{"compound": "sapphire (Al2O3)", "system": "Al-site As, charge +1, spin 1/2, about C3 symmetry, nucleus: Al with 6 O at 1.83 to 2.02 Å, 2.73 Å from the atom with the most spin", "method": "PBEsol on HSE06 geometries", "remark": "this charge is never the stable one", "²⁷Al quadrupolar coupling constant [MHz]": 4.47, "N↑ − N↓ in the atom's Voronoi cell [electrons]": -0.001}